Computed values

Mg3TeO6 (space group R-3), C on O's site, site 18f at 0.03 0.2 0.4 by r2SCAN with HSE06 band edges (remark: further charges may be stable) → trap level Et − Ev (+1/0) 3.42 eV, trap depth Ec − Et (+1/0) 1.68 eV, trap level Et − Ev (0/-1) 3.94 eV, trap depth Ec − Et (0/-1) 1.16 eV
lithium dihydrogen phosphite (LiH2PO3) (space group Pna21), (210) slab, top layer LiH3O2, then O by DFT-r2SCAN → Δz of surface O (positive away from the slab center) -0.18 Å, Δz of surface Li (positive away from the slab center) -0.29 Å
Sr2ZnP2 (space group Ibam), P_i center, optimal growth conditions for forming the defect by r2SCAN+rVV10 with HSE06 band edges → formation energy (charge +3, Fermi level at VBM) 1.83 eV, formation energy (charge +2, Fermi level at VBM) 1.36 eV, formation energy (charge +1, Fermi level at VBM) 1.13 eV, formation energy (charge 0, Fermi level at VBM) 1.91 eV, formation energy (charge -1, Fermi level at VBM) 2.47 eV
InGaBr4 (space group P2/c), (010) slab, top layer In, then 2 Br and 4 Br by r2SCAN+rVV10 → surface energy σ 0.1 J m⁻²
monoclinic zirconia (space group P21/c), Ga_Zr-Ca_Zr by DFT-HSE06 (remark: the host may rearrange around Ca_Zr–Ga_Zr(-1)) → trap level Et − Ev (-1/-3) 1.84 eV, trap depth Ec − Et (-1/-3) 3.37 eV
baddeleyite-type hafnium oxide, F_O-Ba_Hf by DFT-HSE06 (remark: the host may rearrange around Ba_Hf(0)) → association energy (neutral pair from neutral constituents, > 0 is attractive) 4.74 eV
chalcopyrite copper gallium telluride, V_Te center by DD-RSH-CAM (remark: further charges may be stable) → trap level Et − Ev (0/-2) 0.96 eV, trap depth Ec − Et (0/-2) 0.78 eV
MgV4O10 (space group P-1) by r2SCAN+U → E_f -2.5 eV/atom
β-germanium nitride, Ga_Ge center by r2SCAN with HSE06 band edges (remark: further charges may be stable) → emission FWHM at 300 K for electron capture in charge state 0 0.53 eV
Ag2HgSnS4 (space group I-42m), (001) slab, top layer half a plane of Ag, then 2 S, from the bulk band edges by DFT-HSE06 → ionisation energy 5.7 eV
wolframite-type gallium tantalate, Ti_Ta center by r2SCAN with HSE06 band edges (remark: further charges may be stable) → number of unpaired spins in charge state +3 0.00, number of unpaired spins in charge state 0 1, number of unpaired spins in charge state -1 0.00, number of unpaired spins in charge state -2 1
SbPS (space group P1) by DFT-HSE06 → calculated electronic band gap of a single layer 2.17 eV
B-Ta2O5 (space group C2/c), Zr on Ta's site, in the growth that favours it most by r2SCAN with HSE06 band edges → formation energy with the Fermi level at midgap 0.62 eV
yttrium scandate (YScO3) (space group Ibca), neutral V_Sc center, 8c site (0.46, 0, 0.25), under Sc-rich conditions by DFT-r2SCAN → unrelaxed formation energy E_f 15.55 eV, change in net magnetic moment 1 μ_B
anosovite-type tantalum(V) nitride, (110) slab, top layer 2 N, then N, from the bulk band edges by DFT-HSE06 → electron affinity 4.0 eV
LiAlGe (space group F-43m), Ge_Al center by r2SCAN with HSE06 band edges → trap level Et − Ev (+1/0) 0.40 eV, trap depth Ec − Et (+1/0) 0.01 eV
SbAs3Se6 (space group P21/m), N_Se center, Wyckoff position 2e at (0.6, 0.25, 0.44) by DFT-HSE06 → trap level Et − Ev (0/-1) 0.00 eV, trap depth Ec − Et (0/-1) 0.94 eV
LiMo3O4(PO4)3 (space group P-1), (001) surface, ending in O over O by r2SCAN+U → Δz of surface O (positive away from the slab center) 0.11 Å
Cu2GaBS4 (space group I-4), S_Ga center by r2SCAN with HSE06 band edges (remark: further charges may be stable) → trap level Et − Ev (0/-1) 1.14 eV, trap depth Ec − Et (0/-1) 1.94 eV, trap level Et − Ev (-1/-2) 1.73 eV, trap depth Ec − Et (-1/-2) 1.35 eV, trap level Et − Ev (-2/-3) 2.26 eV, trap depth Ec − Et (-2/-3) 0.82 eV
simple cubic barium bismuthate, neutral V_O center, oxygen chemical potential at its upper limit by DFT-r2SCAN (remark: Another defect let the crystal relax to a form that is 4 meV per atom lower, so the crystal may be unstable, though in a metal so small a gain may come from the sampling of k-points) → ΔEf 1.5 eV
Sr2Cu2HfS5 (space group C2/m), (10-1) surface, ending in Cu over S by DFT-r2SCAN → directionally averaged tensile surface stress 0.1 N/m
Mg4Nb2O9 (space group P-3c1), (0001) slab, top layer Mg, then 3 O, from the bulk band edges by DFT-r2SCAN → ionisation energy 5.8 eV
ScNi2Si2 (space group I4/mmm), (101) surface, ending in half a plane of Sc over Ni by DFT-r2SCAN → E_vac − EF 3.8 eV
lanthanum oxyselenide (La2O2Se) (space group P-3m1), vanadium dopant on a La site by r2SCAN with HSE06 band edges → trap level Et − Ev (+2/+1) 1.12 eV, trap depth Ec − Et (+2/+1) 2.26 eV, trap level Et − Ev (+1/0) 1.63 eV, trap depth Ec − Et (+1/0) 1.75 eV, trap level Et − Ev (0/-1) 2.20 eV, trap depth Ec − Et (0/-1) 1.18 eV